DFT results

face-centered cubic copper ((001)-plane biaxial strain: +1.6%) was studied in DFT-r2SCAN, where its DOS within ~0.2 eV of E_F equals 0.292 states/eV per atom and its Fermi-surface average of v_F equals 11.37 10⁵ m/s.